Calculated properties

[r2SCAN] Pr2SiO4(CN2) (space group P-1): volume = 13.6 Å³/atom
[r2SCAN+rVV10] barium hydroxide (space group Cm): net magnetic moment = 0.00 μB/atom
[r2SCAN] LaNiP (space group P6_3/mmc): calculated band gap = 0.00 eV
[r2SCAN] SrCu3Zn2 (space group P6/mmm): density = 6.81 g/cm³, energy above competing phases = 16 meV/atom, cohesive energy = 2.88 eV/atom, states at Fermi level = 0.34 per eV per atom
[r2SCAN] ThAuPb (space group F-43m), (100) surface: work function = 3.82 eV
[r2SCAN] Si: silicon with 1 B and 2 Sb added, and 2 Si removed, structure d9a023: energy from the start = -0.28 eV
[PBE] CsBa2Sn6 (space group P-3m1), (10-13) facet: work function = 3.19 eV
[r2SCAN+rVV10] CuPN2 (space group I-42d): density = 5.36 g/cm³, energy above competing phases = -14 meV/atom, cohesive energy = 4.64 eV/atom
[our DFT code (PBE)] (111) surface of iridium: lowest exchange energy with the second layer = 0.00 eV, height of OH above the scaling line = 0.05 eV, overpotential of oxygen reduction = 1.11 V, dissolution potential = 1.16 V
[r2SCAN] Mg2Pt (space group I4/mcm): density = 7.23 g/cm³, energy above competing phases = -18 meV/atom, cohesive energy = 3.78 eV/atom, states at Fermi level = 0.23 per eV per atom
[r2SCAN+rVV10] TlGeI3 (space group Pnma): net magnetic moment = 0.00 μB/atom
[VASP (PBEsol)] Si, doped with 10^17.3 cm⁻³ In, grown at 800 °C (remark: an upper limit): log10 of the compensating charge per cm³ = 12
[r2SCAN+D4] Mo3S6Br2 (space group Amm2): net magnetic moment = 0.00 μB/atom
[VASP (PBE, rigid bands)] H/H-terminated Ge5Si1 slab at a strain of −1% and a 2D hole density of 5×10¹² cm⁻²: Stark shift of the gap = -7 meV, gate voltage = 0.112 V, capacitance-equivalent thickness = 1.92 nm
[r2SCAN] tungsten triboride (space group C2/m): formation energy = -0.17 eV/atom
[r2SCAN] TiRe4OsN2 (space group P-6m2): formation energy = -0.52 eV/atom
[r2SCAN] CdAlCl4 (space group P-1): formation energy = -1.55 eV/atom
[r2SCAN+rVV10] K2MgCl4 (space group I4/mmm), face: (0 0 1): mean surface energy of the equilibrium shape = 0.26 J/m², share of the equilibrium shape on its main form of face = 42 %, flatness of the equilibrium shape = 1.36, elongation of the equilibrium shape = 1, formation energy of a 5 nm particle = -2.219 eV per atom, share of the equilibrium shape on {001} = 42 %
[r2SCAN+rVV10] NaLiAgTaS4 (space group I222): density = 4.42 g/cm³, energy above competing phases = 53 meV/atom, cohesive energy = 4.36 eV/atom
[r2SCAN+rVV10] NaHf3Pd5 (space group P4/nmm), (001) facet: work function = 2.28 eV
[HSE06] Cu2SiSe3 (space group Cc): calculated least direct gap = 1.45 eV
[r2SCAN] MgSc2O4 (space group Fd-3m): formation energy = -3.56 eV/atom
[r2SCAN+D4] GaAlTeSe (space group Fmmm): formation energy = -0.49 eV/atom
[r2SCAN] TbMgNi (space group Cmcm): density = 6.33 g/cm³, energy above competing phases = -10 meV/atom, states at Fermi level = 0.64 per eV per atom
[r2SCAN+rVV10] HfSeS (space group F-43m), (100) facet: surface energy = 0.68 J/m2
[r2SCAN] BaBi2O6 (space group P-31m): formation energy = -1.50 eV/atom
[r2SCAN] RaNi2As2 (space group I4/mmm): formation energy = -0.68 eV/atom
[r2SCAN] beta-MoSi2 (space group P6222): net magnetic moment = 0.00 μB/atom
[r2SCAN] PaOs3B (space group Pm-3m): formation energy = -0.41 eV/atom
[r2SCAN] GeWO4 (space group P2_13): volume = 16.1 Å³/atom
[golden-rule ionisation rates on PBE orbitals with energies matched to HSE06] 0.5 µm Ga4As3P film with a doping density of 1 × 10^15 cm^-3: electrons' ionisation threshold = 3.24 eV
[r2SCAN] In2Ge3Te3O18 (space group P321): density = 6.62 g/cm³, energy above competing phases = 201 meV/atom, cohesive energy = 4.12 eV/atom